First-principles data

According to DFT (PBEsol), Pb2Zn2Se2TeS in P3m1 has a formation energy from the elements of -0.39 eV per atom.
According to PET-OMat-S (machine-learned potential), Cr5B2Si in I4/mcm has a formation energy from the elements of -0.40 eV per atom.
At the r2SCAN meta-GGA level, Ti2Si3C3Sn2 in R3m (remark: doubtful: it includes the strain energy of another functional's geometry) shows a formation energy from the elements of 0.31 eV per atom.
According to DFT (PBEsol), HfTiV2Si4 in Pm, monoclinic has a formation energy from the elements of -0.61 eV per atom.